| Crystal | Space group | Functional | Incompressibility [GPa] |
|---|---|---|---|
| TiNb₂C₂ | C2/c | DFT (r2SCAN) | 211 |
| Er₇FeI₁₂ | R3̄ | DFT (r2SCAN) | 18 |
| Y₂Pt₃Cu | P6₃/mmc | DFT (r2SCAN) | 156 |
| Ti2VO4 | Fdd2 | r2SCAN+U | 176 |